First-principles data

trigonal ordered Ge0.25Si0.75 [#156], V_Ge^0 (site 3 of 4), 48-atom simulation cell by HSE06 hybrid DFT (remark: doubtful: the moment doesn't fit the electron count, so bands are partly filled on this k-mesh) => calculated energy separation between the highest filled and lowest empty states 0.000 eV, net spin magnetic moment per cell 0.506 μ_B, largest local magnetic moment (spin contribution) 0.083 μ_B
tetragonal LaBiOSe2 [#129], (1 0 0) face, film thickness 8.2 Å by PBE+D3(BJ) => IP 4.89 eV
ordered Ta0.5Nb0.5S2, two-dimensional crystal by r2SCAN meta-GGA (remark: doubtful) => electronic density of states near the Fermi level (within about 0.4 eV) 0.585 states/eV per atom
hexagonal titanium(II) oxide (TiO) [#189], (10-11) face, film thickness 9.5 Å by DFT-LDA (remark: doubtful: it includes the strain energy of another functional's geometry) => surface formation energy 2.08 J/m^2